Calculated properties

Compound & Symmetry & Functional & Result & experiment \\
\hline
L12 Ni3Sn & Pm-3m & r2SCAN meta-GGA & volumetric mass density 9.76 g/cc; E$_{compound}$ − E$_{competing}$ phases 6 meV atom⁻¹; cohesion energy 4.43 eV per atom; density of states at the Fermi level 0.53 per eV per atom & - \\
iridium hexafluoride (IrF$_6$) & R$\bar{3}$ & r2SCAN meta-GGA & volumetric mass density 5.04 g/cc; E$_{compound}$ − E$_{competing}$ phases -492 meV atom⁻¹; cohesion energy 3.41 eV per atom & IrF6 (phase not stated): density 4.82 g/cm³ \\
Ba$_5$Ti$_3$O$_{11}$ & Amm2 & r2SCAN meta-GGA & volumetric mass density 5.96 g/cc; E$_{compound}$ − E$_{competing}$ phases 10 meV atom⁻¹; cohesion energy 6.23 eV per atom & - \\
Cr$_2$CuAu & P4/mmm & DFT (PBE) & volumetric mass density 10.56 g/cc; cohesion energy 3.60 eV per atom; density of states at the Fermi level 0.18 per eV per atom & - \\
K2PtBr6 & P21/c & r2SCAN+rVV10 & volumetric mass density 4.71 g/cc; E$_{compound}$ − E$_{competing}$ phases -93 meV atom⁻¹; cohesion energy 3.02 eV per atom & K2PtBr6 (Fm-3m): density 4.66 g/cm³ \\
C15 ZrFe$_2$ & - & r2SCAN meta-GGA & volumetric mass density 7.53 g/cc; cohesion energy 5.21 eV per atom; density of states at the Fermi level 0.603 per eV per atom & density 7614 kg/m³ (C15 Laves, polycrystal, theoretical density from lattice constant, XRD) \\
RbMnF$_4$ & P4/mmm & r2SCAN+U & volumetric mass density 3.72 g/cc; E$_{compound}$ − E$_{competing}$ phases 41 meV atom⁻¹ & - \\
Na$_3$ScI$_6$ & P$\bar{3}$1c & r2SCAN+rVV10 & volumetric mass density 3.96 g/cc; E$_{compound}$ − E$_{competing}$ phases 27 meV atom⁻¹; cohesion energy 3.06 eV per atom & - \\
Mg$_2$Nb$_4$O$_7$ & P4/mmm & DFT (PBE) & volumetric mass density 5.81 g/cc; E$_{compound}$ − E$_{competing}$ phases 124 meV atom⁻¹; cohesion energy 6.33 eV per atom; density of states at the Fermi level 0.18 per eV per atom & - \\
ZrTe3 & P21/m & DFT (PBE) & volumetric mass density 6.36 g/cc; E$_{compound}$ − E$_{competing}$ phases -4 meV atom⁻¹; cohesion energy 4.07 eV per atom; density of states at the Fermi level 0.33 per eV per atom & density 6970 kg/m³ \\
InWO$_4$ & P$\bar{1}$ & r2SCAN meta-GGA & volumetric mass density 8.41 g/cc; E$_{compound}$ − E$_{competing}$ phases 45 meV atom⁻¹; cohesion energy 5.66 eV per atom & - \\
antifluorite potassium hexachlororhenate & Fm$\bar{3}$m & r2SCAN+rVV10 & volumetric mass density 3.45 g/cc; E$_{compound}$ − E$_{competing}$ phases -119 meV atom⁻¹; cohesion energy 3.60 eV per atom & density 3.34 g/cm³ (298 K) \\
Li$_2$CoFe$_3$O$_6$ & C2 & r2SCAN+U & volumetric mass density 5.04 g/cc; E$_{compound}$ − E$_{competing}$ phases 43 meV atom⁻¹ & - \\
Sr$_2$CaAs$_4$ & Fdd2 & r2SCAN meta-GGA & volumetric mass density 4.44 g/cc; E$_{compound}$ − E$_{competing}$ phases 15 meV atom⁻¹; cohesion energy 3.58 eV per atom & - \\
potassium metavanadate (KVO$_3$) & R$\bar{3}$ & r2SCAN+U & volumetric mass density 3.38 g/cc & KVO3 (orthorhombic, Pbcm): density 2.9 g/cm³ (directly measured) \\
HfCo3Si2 & P6/mmm & r2SCAN meta-GGA & volumetric mass density 9.18 g/cc; E$_{compound}$ − E$_{competing}$ phases 42 meV atom⁻¹; cohesion energy 5.54 eV per atom; density of states at the Fermi level 0.42 per eV per atom & - \\
SrZrSiO5 & C2/c & r2SCAN+rVV10 & volumetric mass density 4.46 g/cc; cohesion energy 6.85 eV per atom & - \\
CaZnSi & Pnma & LAK & volumetric mass density 3.69 g/cc; E$_{compound}$ − E$_{competing}$ phases 35 meV atom⁻¹; density of states at the Fermi level 0.11 per eV per atom & - \\
Ir5Sn7 & I4mm & r2SCAN meta-GGA & volumetric mass density 12.44 g/cc; E$_{compound}$ − E$_{competing}$ phases 3 meV atom⁻¹; cohesion energy 5.14 eV per atom; density of states at the Fermi level 0.35 per eV per atom & - \\
RbNaCu6S4 & P-1 & r2SCAN meta-GGA & volumetric mass density 4.88 g/cc; E$_{compound}$ − E$_{competing}$ phases 39 meV atom⁻¹; cohesion energy 3.62 eV per atom & - \\
CaZn2N2 & P-3m1 & r2SCAN meta-GGA & volumetric mass density 5.39 g/cc; E$_{compound}$ − E$_{competing}$ phases -96 meV atom⁻¹; cohesion energy 3.47 eV per atom & - \\
CuScSnSe$_3$ & Ama2 & r2SCAN meta-GGA & volumetric mass density 5.68 g/cc; E$_{compound}$ − E$_{competing}$ phases 37 meV atom⁻¹; cohesion energy 4.11 eV per atom & - \\
Au2In2Bi & P63/mmc & r2SCAN meta-GGA & volumetric mass density 11.21 g/cc; E$_{compound}$ − E$_{competing}$ phases 14 meV atom⁻¹; cohesion energy 2.98 eV per atom; density of states at the Fermi level 0.35 per eV per atom & - \\
Tl2AuNbO4 & Cm & r2SCAN+rVV10 & volumetric mass density 8.63 g/cc; E$_{compound}$ − E$_{competing}$ phases 145 meV atom⁻¹; cohesion energy 4.86 eV per atom & - \\